* amorphous In-Zn oxide (In:Zn = 1:3), O atom (bonded to 1 In and 3 Zn; 2.52 Å from the defect) at interstitial H (charge -1; as a hydroxyl; nearest metals Zn at 2.3 Å, Zn at 2.4 Å, Zn at 2.5 Å, Zn at 2.5 Å and Zn at 2.5 Å): HSE06 on r²SCAN geometries (remark: such values missed their lab check; a learned potential made the glass; it may ionize in a larger cell; metals trap two of the electrons, and in HSE06 such forms are almost never as stable as charge +1) quadrupole coupling C_Q of ¹⁷O 1.85 MHz
* amorphous In-Ga-O with In:Ga = 2:1, O atom (bonded to 1 In and 2 Ga; 3.00 Å from the defect) at interstitial H (charge +1; as a hydroxyl; nearest metals In at 2.6 Å, In at 2.8 Å, In at 2.8 Å, Ga at 3.3 Å and In at 3.6 Å): HSE06 on r²SCAN geometries (remark: such values missed their lab check; a learned potential made the glass) quadrupole coupling C_Q of ¹⁷O 5.23 MHz
* amorphous In-Ga-Zn oxide (In:Ga:Zn = 5:1:6), O atom (bonded to 3 In and 1 Zn at 2.15 to 2.33 Å), defect-free, quenched sample 5: LAK on r²SCAN geometries (remark: such values missed their lab check; a learned potential made the glass) quadrupole coupling C_Q of ¹⁷O 3.26 MHz
* amorphous-phase Ga2O3, O atom (bonded to 3 Ga; 2.57 Å from the defect) at interstitial H (charge +1; as a hydroxyl; nearest metals Ga at 2.5 Å, Ga at 2.5 Å, Ga at 2.6 Å, Ga at 2.8 Å and Ga at 2.8 Å): HSE06 on r²SCAN geometries (remark: such values missed their lab check; a learned potential made the glass) quadrupole coupling C_Q of ¹⁷O 6.16 MHz
* a-In–Ga–Zn–O with cation ratio In:Ga:Zn = 10:1:1, O atom (bonded to 2 In and 1 Ga; 2.69 Å from the defect) at an O vacancy holding two H (charge 0; as two H on metals; the missing O was bonded to 3 In and 1 Ga; nearest metals Ga at 1.8 Å, In at 2.3 Å, In at 2.4 Å, In at 2.5 Å and In at 3.6 Å): HSE06 on r²SCAN geometries (remark: such values missed their lab check; a learned potential made the glass; includes a lasting rearrangement of the glass) quadrupole coupling C_Q of ¹⁷O 3.77 MHz
* a-In–Ga–Zn–O with cation ratio In:Ga:Zn = 1:1:2, O atom (bonded to 1 Ga and 2 Zn; 3.75 Å from the defect) at an O vacancy with one H 4.8 Å away (charge -1; as H on metal; the missing O was bonded to 1 In and 2 Zn; the metals nearest to the vacant site are In at 1.4 Å, Zn at 2.0 Å, Zn at 2.5 Å, Zn at 3.1 Å and Zn at 3.3 Å): LAK on r²SCAN geometries (remark: such values missed their lab check; a learned potential made the glass; metals trap two of the electrons, and in HSE06 such forms are almost never as stable as charge +1) quadrupole coupling C_Q of ¹⁷O 4.57 MHz
* a-In–Ga–Zn–O with cation ratio In:Ga:Zn = 2:3:1, O atom (bonded to 1 In, 1 Ga and 1 Zn at 1.88 to 2.12 Å), pristine, quenched model 3: LAK on r²SCAN geometries (remark: such values missed their lab check; a learned potential made the glass) quadrupole coupling C_Q of ¹⁷O -3.42 MHz
* amorphous Ga-Zn oxide (Ga:Zn = 1:2), O atom (bonded to 1 Ga and 3 Zn; 3.35 Å from the defect) at interstitial H (charge -1; as a hydroxyl; nearest metals Zn at 2.4 Å, Zn at 2.4 Å, Zn at 2.4 Å, Zn at 2.7 Å and Ga at 2.9 Å): LAK on r²SCAN geometries (remark: such values missed their lab check; a learned potential made the glass; it may ionize in a larger cell; metals trap two of the electrons, and in HSE06 such forms are almost never as stable as charge +1; includes a lasting rearrangement of the glass) quadrupole coupling C_Q of ¹⁷O -2.36 MHz
* amorphous In-Ga-O with In:Ga = 1:1, O atom (bonded to 2 In and 1 Ga; 3.95 Å from the defect) at an O vacancy holding one H (charge -1; as H on metal; the missing O was bonded to 2 In and 2 Ga; nearest metals Ga at 1.9 Å, In at 2.1 Å, In at 2.2 Å, Ga at 2.3 Å and Ga at 3.6 Å): r2SCAN (remark: such values missed their lab check; a learned potential made the glass; metals trap two of the electrons, and in HSE06 such forms are almost never as stable as charge +1) quadrupole coupling C_Q of ¹⁷O 3.36 MHz, field-gradient asymmetry η 0.66
* amorphous In-Ga-O with In:Ga = 1:2, O atom (bonded to 2 In and 1 Ga at 1.80 to 2.25 Å), pristine, quenched model 6: r²SCAN with semicore states (remark: such values missed their lab check; a learned potential made the glass) quadrupole coupling C_Q of ¹⁷O 4.50 MHz
* amorphous Ga-Zn-O with Ga:Zn = 2:1, O atom (bonded to 1 Ga and 2 Zn; 2.97 Å from the defect) at interstitial H (charge +1; as a hydroxyl; nearest metals Ga at 2.4 Å, Zn at 2.5 Å, Zn at 2.6 Å, Ga at 2.8 Å and Ga at 3.1 Å): r2SCAN (remark: such values missed their lab check; a learned potential made the glass) quadrupole coupling C_Q of ¹⁷O 5.24 MHz, field-gradient asymmetry η 0.85
* amorphous-phase InGaZnO4, O atom (bonded to 2 In, 1 Ga and 1 Zn; 3.19 Å from the defect) at an O vacancy with one H 3.5 Å away (charge -1; as H on metal; the missing O was bonded to 3 In and 1 Zn; the metals nearest to the vacant site are Zn at 1.5 Å, Zn at 1.7 Å, Zn at 1.8 Å, Zn at 2.4 Å and Zn at 3.2 Å): HSE06 on r²SCAN geometries (remark: such values missed their lab check; a learned potential made the glass; metals trap two of the electrons, and in HSE06 such forms are almost never as stable as charge +1; includes a lasting rearrangement of the glass) quadrupole coupling C_Q of ¹⁷O -3.09 MHz